Calculated properties

free pair of neutral potassium and strontium atoms, lowest-lying state found, measured from the free-atom dissociation limit
functional: scalar-relativistic LDA
remark: not checked against measurements
pair potential V(r) at r = 2 Å: 5.529 eV
pair potential V(r) at r = 2.2 Å: 3.336 eV
pair potential V(r) at r = 2.4 Å: 2.166 eV
pair potential V(r) at r = 2.6 Å: 1.486 eV
pair potential V(r) at r = 2.8 Å: 1.048 eV
pair potential V(r) at r = 3 Å: 0.647 eV

free pair of neutral argon and bromine atoms, lowest-lying state found, measured from the free-atom dissociation limit
functional: scalar-relativistic LDA
remark: not checked against measurements
pair potential V(r) at r = 1.1 Å: 80.23 eV
pair potential V(r) at r = 1.2 Å: 53.05 eV
pair potential V(r) at r = 1.3 Å: 35.54 eV
pair potential V(r) at r = 1.4 Å: 24.38 eV
pair potential V(r) at r = 1.5 Å: 17.19 eV
pair potential V(r) at r = 1.6 Å: 12.04 eV

an isolated pair of neutral Be and B atoms, lowest electronic state found, relative to the separate atoms
functional: scalar-relativistic CCSD(T)
remark: not checked against measurements
pair potential V(r) at r = 0.05 Å: 4341.8 eV
pair potential V(r) at r = 0.07 Å: 2809.5 eV
pair potential V(r) at r = 0.1 Å: 1723.3 eV
pair potential V(r) at r = 0.125 Å: 1247.9 eV
pair potential V(r) at r = 0.15 Å: 945.7 eV
pair potential V(r) at r = 0.2 Å: 586.8 eV

an isolated pair of neutral Cu and Ga atoms, lowest electronic state found, relative to the separate atoms
functional: scalar-relativistic CCSD(T)
remark: not checked against measurements; less sure, as one determinant describes the pair poorly
pair potential V(r) at r = 0.7 Å: 453.1 eV
pair potential V(r) at r = 0.9 Å: 163.3 eV
pair potential V(r) at r = 1 Å: 97.87 eV

free pair of neutral neon and tellurium atoms, lowest-lying state found, measured from the free-atom dissociation limit
functional: scalar-relativistic LDA
remark: not checked against measurements
pair potential V(r) at r = 1.1 Å: 53.62 eV
pair potential V(r) at r = 1.2 Å: 33.52 eV
pair potential V(r) at r = 1.3 Å: 21.21 eV
pair potential V(r) at r = 1.4 Å: 13.61 eV
pair potential V(r) at r = 1.5 Å: 8.857 eV
pair potential V(r) at r = 1.6 Å: 5.865 eV

an isolated pair of neutral Cl and Cu atoms, lowest electronic state found, relative to the separate atoms
functional: scalar-relativistic MP2
remark: not checked against measurements
pair potential V(r) at r = 1.1 Å: 36.63 eV
pair potential V(r) at r = 1.2 Å: 21.85 eV
pair potential V(r) at r = 1.3 Å: 12.06 eV
pair potential V(r) at r = 1.4 Å: 5.622 eV
pair potential V(r) at r = 1.5 Å: 1.478 eV
pair potential V(r) at r = 1.6 Å: -1.099 eV

free pair of neutral zirconium and bismuth atoms, lowest-lying state found, measured from the free-atom dissociation limit
functional: scalar-relativistic ωB97M-V
remark: not checked against measurements; lacks spin-orbit coupling, which matters here
pair potential V(r) at r = 1.1 Å: 198.1 eV
pair potential V(r) at r = 1.2 Å: 133.6 eV
pair potential V(r) at r = 1.3 Å: 91.12 eV
pair potential V(r) at r = 1.4 Å: 62.09 eV
pair potential V(r) at r = 1.5 Å: 42.30 eV
pair potential V(r) at r = 1.6 Å: 28.81 eV

free pair of neutral gallium and indium atoms, lowest-lying state found, measured from the free-atom dissociation limit
functional: scalar-relativistic r2SCAN
remark: not checked against measurements
pair potential V(r) at r = 0.3 Å: 9354.2 eV
pair potential V(r) at r = 0.35 Å: 6266.6 eV
pair potential V(r) at r = 0.4 Å: 4401.3 eV
pair potential V(r) at r = 0.45 Å: 3147.0 eV
pair potential V(r) at r = 0.5 Å: 2237.1 eV
pair potential V(r) at r = 0.6 Å: 1205.3 eV

free pair of neutral copper and xenon atoms, lowest-lying state found, measured from the free-atom dissociation limit
functional: scalar-relativistic r2SCAN
remark: not checked against measurements
pair potential V(r) at r = 0.7 Å: 733.2 eV
pair potential V(r) at r = 0.8 Å: 443.1 eV
pair potential V(r) at r = 0.9 Å: 268.1 eV
pair potential V(r) at r = 1 Å: 164.2 eV
pair potential V(r) at r = 1.1 Å: 102.8 eV
pair potential V(r) at r = 1.2 Å: 65.64 eV

free pair of neutral gallium and rubidium atoms, lowest-lying state found, measured from the free-atom dissociation limit
functional: scalar-relativistic r2SCAN
remark: not checked against measurements
pair potential V(r) at r = 1.2 Å: 60.64 eV
pair potential V(r) at r = 1.3 Å: 41.42 eV
pair potential V(r) at r = 1.4 Å: 28.52 eV
pair potential V(r) at r = 1.5 Å: 19.81 eV
pair potential V(r) at r = 1.6 Å: 13.88 eV
pair potential V(r) at r = 1.8 Å: 6.923 eV

free pair of neutral argon and manganese atoms, lowest-lying state found, measured from the free-atom dissociation limit
functional: scalar-relativistic LDA
remark: not checked against measurements
pair potential V(r) at r = 1.8 Å: 2.749 eV
pair potential V(r) at r = 2 Å: 1.242 eV
pair potential V(r) at r = 2.2 Å: 0.605 eV
pair potential V(r) at r = 2.4 Å: 0.314 eV
pair potential V(r) at r = 2.6 Å: 0.162 eV
pair potential V(r) at r = 2.8 Å: 0.071 eV

free pair of neutral potassium and osmium atoms, lowest-lying state found, measured from the free-atom dissociation limit
functional: scalar-relativistic CCSD(T)
remark: not checked against measurements
pair potential V(r) at r = 0.5 Å: 1934.3 eV
pair potential V(r) at r = 0.6 Å: 1073.1 eV
pair potential V(r) at r = 0.7 Å: 629.2 eV
pair potential V(r) at r = 0.8 Å: 374.5 eV
pair potential V(r) at r = 0.9 Å: 227.3 eV